A B-for-S substitution (BS) in zinc blende ZnS was studied in r²SCAN (remark: this charge state isn't settled), where its shortest B–S separation, defect charge +3 equals 1.85 Å and its off-center displacement of B (charge state +3) equals 2.30 Å.
Within harmonic transition-state theory on r²SCAN+rVV10//rev-vdW-DF2, the reaction CF3CHO* → CF3CO* + H* on Ir(100) (remark: the same calculation in rev-vdW-DF2 missed its lab check on barriers; no saddle was found on the path) is found to have a log10 of the reverse rate constant in s⁻¹ at 300 °C, per site at unit coverages of 4.2 and a log10 γ at 300 °C, γ = reaction probability per gas-surface collision of 0.0.